| compound | symmetry | system | theory | remark | result |
|---|---|---|---|---|---|
| monoclinic Ba3HfZr2P6 | C2/m | - | HSE | - | density of states within about 0.4 eV of the Fermi level 0.104 states/eV per atom; highest zone-centre vibration of the computed cell 318.2 cm⁻¹; energy of mixing from BaZrP2 and BaHfP2 in the R-3m structure 0.377 meV/atom |
| tetragonal Co4Ni6CuRu | I4/mmm | - | LDA | - | density of states within about 0.4 eV of the Fermi level 1.288 states/eV per atom; spin polarisation near the Fermi level -44.60 %; largest spin moment on one atom 1.755 μB |
| monoclinic Ca3Ga5 | P2_1/m | Ge_Ga defect (site 1 of 3), 1 in every 20 substituted | GGA-PBEsol | - | density of states within about 0.4 eV of the Fermi level 0.329 states/eV per atom |
| trigonal Ti2Ni3CuAl2 | P3m1 | Pd_Ni defect (next to 3 Al, 1 Cu, 3 Ni and 4 Ti), 1 in every 12 substituted | HSE | - | density of states within about 0.4 eV of the Fermi level 0.378 states/eV per atom |
| tetragonal NpOS | P4/nmm | neutral V_Np defect, 24-atom simulation cell | GGA-PBEsol | doubtful | density of states within about 0.4 eV of the Fermi level 1.462 states/eV per atom; spin polarisation near the Fermi level 97.34 % |
| TaNb7N5 | Amm2 | neutral H interstitial, 26-atom cell | GGA-PBEsol | - | density of states within about 0.4 eV of the Fermi level 0.527 states/eV per atom |
| Sc4AgCu2Zn | R-3m | neutral Zn-on-Ag antisite, 32-atom cell | r²SCAN | - | density of states within about 0.4 eV of the Fermi level 0.745 states/eV per atom |
| orthorhombic ordered Sn0.3Ge0.7 | Imm2 | - | HSE | - | density of states within about 0.4 eV of the Fermi level 0.040 states/eV per atom |
| monoclinic PdIn2 | C2/m | - | GGA-PBEsol | - | density of states within about 0.4 eV of the Fermi level 0.376 states/eV per atom |
| cubic perovskite BaNbO3 | Pm-3m | - | N12 | - | density of states within about 0.4 eV of the Fermi level 0.255 states/eV per atom |
| hexagonal CaPd4Al6 | P-6m2 | - | TM | - | density of states within about 0.4 eV of the Fermi level 0.353 states/eV per atom |
| B2 NiMn | Pm-3m | Pb_Mn defect, 1 in every 16 substituted | r²SCAN+rVV10 | - | density of states within about 0.4 eV of the Fermi level 0.518 states/eV per atom; spin polarisation near the Fermi level -41.82 %; net spin moment of the cell 72.06 μB; largest spin moment on one atom 3.890 μB |
| orthorhombic Ni5AuInCo | Immm | - | HSE | - | density of states within about 0.4 eV of the Fermi level 0.300 states/eV per atom; spin polarisation near the Fermi level -26.66 %; largest spin moment on one atom 2.224 μB |
| monoclinic Mo8P5 | Pm | neutral V_Mo defect (site 5 of 8), 26-atom simulation cell | LDA | - | density of states within about 0.4 eV of the Fermi level 0.602 states/eV per atom |
| tetragonal CaLa4Te5 | I4/mmm | neutral V_La defect (site 1 of 2), 50-atom simulation cell | HSE | - | density of states within about 0.4 eV of the Fermi level 0.391 states/eV per atom |
| tetragonal La4Au6CuAgAl8 | I-42m | - | GAM | - | density of states within about 0.4 eV of the Fermi level 0.608 states/eV per atom; energy of mixing from La2Au3AgAl4 and La2Au3CuAl4 in the P-4m2 structure -2.125 meV/atom |
| TcCl3 | C2/m | neutral Cl-on-Tc antisite, 32-atom cell | r²SCAN+SOC | - | density of states within about 0.4 eV of the Fermi level 0.647 states/eV per atom |
| cubic Ta | Im-3m | - | GGA-PBEsol | - | density of states within about 0.4 eV of the Fermi level 1.327 states/eV per atom |
| CrFe4Ir | F-43m | Pt substituting for Ir, 1 in 4 | SCAN+rVV10 | - | density of states within about 0.4 eV of the Fermi level 0.854 states/eV per atom; spin polarisation near the Fermi level 18.63 %; net spin moment of the cell 60.99 μB; largest spin moment on one atom 3.248 μB |
| ScNb2Si2 | P4/mbm | neutral Nb-on-Sc antisite, 30-atom cell | HSE | doubtful | density of states within about 0.4 eV of the Fermi level 0.294 states/eV per atom |
| orthorhombic Zr3N2 | Immm | - | r²SCAN | - | density of states within about 0.4 eV of the Fermi level 0.423 states/eV per atom |
| tetragonal Y2HfP3 | I4/mmm | neutral V_Hf defect, 30-atom simulation cell | rev-vdW-DF2 | - | density of states within about 0.4 eV of the Fermi level 0.172 states/eV per atom |
| B1 PuSe | - | W_Pu defect, 1 in every 16 substituted | vdW-DF2 | - | density of states within about 0.4 eV of the Fermi level 2.445 states/eV per atom; spin polarisation near the Fermi level 87.04 %; net spin moment of the cell 84.23 μB; largest spin moment on one atom 5.482 μB |
| cubic TaRu3 | Pm-3m | - | optB88-vdW | - | density of states within about 0.4 eV of the Fermi level 1.103 states/eV per atom |